Computed values

Task: estimate the DFT-HSE06 result for interstitial Fe in 2H-MoTe2 (space group P63/mmc).
Answer: r$_{min}$(Fe–Te), charge state q = +2 2.74 Å, r$_{min}$(Fe–Mo), charge state q = +1 2.36 Å, r$_{min}$(Fe–Mo), charge state q = 0 2.36 Å and r$_{min}$(Fe–Mo), charge state q = -2 2.40 Å